Computed values

| compound | system | theory | remark | result |
|---|---|---|---|---|
| bare Al(111) surface | ordered monolayer of the sulfonic acid C6H6O3S (R-SO3H → RSO3* + ½ H2, R = phenyl), molecular coverage 4.15 nm⁻², 2 per periodic cell | optB88-vdW on rev-vdW-DF2 geometries | this kind of calculation missed its lab check; such changes were mostly too negative; noisy by about 0.05 eV; a thicker slab binds a little more weakly | work-function modification Δϕ due to the coating -1.69 eV |
| bare Au(111) | ordered monolayer of the sulfonic acid C8H18O3S (R-SO3H → RSO3* + ½ H2, R = octyl), 3.92 molecules per nm², 2 per cell | optB88-vdW on rev-vdW-DF2 geometries | this kind of calculation missed its lab check; such changes were mostly too negative; noisy by about 0.05 eV; without the herringbone reconstruction | work-function modification Δϕ due to the coating -0.19 eV |
| clean β-Ga₂O₃(010) | ordered monolayer of the phosphonic acid C18H39O3P (R-PO(OH)2 → RPO3H* + H*, R = octadecyl, H* on a surface anion), molecular coverage 4.37 nm⁻², 3 per periodic cell | optB88-vdW on rev-vdW-DF2 geometries | this kind of calculation missed its lab check; such changes were mostly too negative; protons moved, so the layer isn't quite the equation's product | ΔWF upon coating (vacuum-level offset, band bending not included) -1.12 eV |
| bare rutile TiO₂(110) | ordered monolayer of the sulfonic acid C4H10O3S (R-SO3H → RSO3* + H*, R = butyl, H* on a surface anion), molecular coverage 2.61 nm⁻², 1 per periodic cell | rev-vdW-DF2 | this kind of calculation missed its lab check; sensitive to the slab's thickness; such changes were mostly too negative | ΔWF upon coating (vacuum-level offset, band bending not included) -1.39 eV |
| bare rutile GeO2(110) | ordered monolayer of C6H6O (R-OH → RO* + H*, R = phenyl, H* on a surface anion), 2.8 molecules per nm², 1 per cell | BEEF-vdW on rev-vdW-DF2 geometries | this kind of calculation missed its lab check; sensitive to the slab's thickness; such changes were mostly too negative | ΔWF upon coating (vacuum-level offset, band bending not included) -1.11 eV |
| adsorbate-free wurtzite-structure ZnO(101̄0) | ordered monolayer of the carboxylic acid C11H5F17O2 (R-COOH → RCOO* + H*, R = 1H,1H,2H,2H-perfluorodecyl, H* on a surface anion), molecular coverage 2.39 nm⁻², 2 per periodic cell | rev-vdW-DF2 | this kind of calculation missed its lab check; such changes were mostly too negative | ΔWF upon coating (vacuum-level offset, band bending not included) 0.11 eV |
| bare Cu(100) surface | ordered monolayer of the alkyne C12H5F17 (R-C≡CH → RCC* + ½ H2, R = 1H,1H,2H,2H-perfluorodecyl), molecular coverage 3.16 nm⁻², 1 per periodic cell | optB88-vdW on rev-vdW-DF2 geometries | this kind of calculation missed its lab check; such changes were mostly too negative; noisy by about 0.05 eV | work-function modification Δϕ due to the coating 0.08 eV |
| clean (101̄0) facet of AlN | ordered monolayer of the thiol C2H6S (R-SH → RS* + H*, R = ethyl, H* on a surface anion), molecular coverage 2.59 nm⁻², 2 per periodic cell | BEEF-vdW on rev-vdW-DF2 geometries | this kind of calculation missed its lab check; such changes were mostly too negative | ΔWF upon coating (vacuum-level offset, band bending not included) -0.70 eV |